Simulation summary

Task: estimate the PBE0-D3(BJ)/SMD//B3LYP-D4 with 12 explicit outer waters result for the formation of the neutral complex [Cd(C<sub>4</sub>H<sub>4</sub>O<sub>6</sub>)(H<sub>2</sub>O)<sub>5</sub>] from [Cd(H<sub>2</sub>O)<sub>7</sub>]²⁺ and C<sub>4</sub>H<sub>4</sub>O<sub>6</sub>²⁻ with release of 2 H<sub>2</sub>O in aqueous solution (ligand, in any protonation state: L-tartrate) (remark: the same calculation in ωB97M-V/SMD missed its lab check; the method's mean absolute error on like measurements is 2.2 log units).
Answer: log10 K<sub>assoc</sub> at T = 25 °C 4.9

Q: What does PBE0-D3(BJ)/SMD//B3LYP-D4 with no outer waters give for the displacement of 2 H<sub>2</sub>O from [Co(H<sub>2</sub>O)<sub>6</sub>]²⁺(aq) by C<sub>5</sub>H<sub>8</sub>NO<sub>2</sub>⁻(aq) to form [Co(C<sub>5</sub>H<sub>8</sub>NO<sub>2</sub>)(H<sub>2</sub>O)<sub>4</sub>]⁺(aq) (ligand, in any protonation state: L-prolinate) (remark: the same calculation in ωB97M-V/SMD missed its lab check; the method's mean absolute error on like measurements is 8.8 log units)?
A: The log10 K<sub>assoc</sub> at T = 25 °C is 13.4.